compound & symmetry & method & bulk modulus [GPa] \\
\hline
ordered InSe0.75S0.25 & P6_3mc & r²SCAN+rVV10 & 29 \\
MnUO4 & Pbcn & DFT-r2SCAN & 160 \\